According to r2SCAN, interstitial H near the orthorhombic Hf0.5Zr0.5O2(100)/amorphous SiO2 interface (4.1 Å into the orthorhombic Hf0.5Zr0.5O2 from interface 2, bonded to 1 O at charge +1, bonded to 1 Hf + 2 Zr at charge -1) (remark: one site in one model; a metastable level in HSE06; the H stays a proton, with its electrons on the stack's own atoms; the same calculation in HSE06 missed its lab check) has a (0/-1) charge transition level above the VBM of orthorhombic Hf0.5Zr0.5O2 of 1.78 eV.